Compound  Symmetry  System  Method  Remark  Result
Mo2CrIr5  Amm2  neutral Ir vacancy (site 3 of 3), 32-atom cell, from the pure elements  MACE-MPA-0 (machine-learned potential)  -  formation energy 3.01 eV
Al4Ni2TaTi  Pmm2  -  r²SCAN  -  lattice constant a 2.940 Å; lattice constant b 4.321 Å; lattice constant c 8.994 Å; density 6.600 g/cm³; mean distance to the nearest neighbour 2.531 Å; mean distance from Al to its 12 nearest neighbours 2.768 Å
Ge2SrZn2(100)  P4/nmm  4.3 Å thick  HSE12s  doubtful  density of states within about 0.2 eV of the Fermi level 0.497 states/eV per atom
Al2CaPd3  P6/mmm  -  HSE06  doubtful  density of states within about 0.4 eV of the Fermi level 0.225 states/eV per atom
Ge2NbNi  P4/nmm  -  PBEsol  -  volume 14.6 Å³ per atom
Rb2PdSe2  Immm  (100) surface, 7.6 Å film  r²SCAN  -  electron affinity 2.37 eV
CuNbSe2  P63mc  neutral H at an interstitial site, 32-atom host supercell  r²SCAN  -  density of states within about 0.4 eV of the Fermi level 0.254 states/eV per atom
Cd4O5Zn(11-20)  R3m  5.2 Å thick  HISS  doubtful: it includes the strain energy of another functional's geometry  surface energy 0.86 J/m²
AlC2V4Zn  Amm2  -  optPBE-vdW  -  density of states within about 0.4 eV of the Fermi level 0.607 states/eV per atom
Al8NiSc2  P4/mmm  neutral Ni interstitial, 44-atom host supercell  LDA  -  density of states within about 0.4 eV of the Fermi level 0.352 states/eV per atom
Cr2GeS6V  R3  -  PBEsol  -  volume 16.9 Å³ per atom
YNi4GaAl2  R-3m  (10-10) surface, 3.5 Å film  HSE06  -  work function 3.52 eV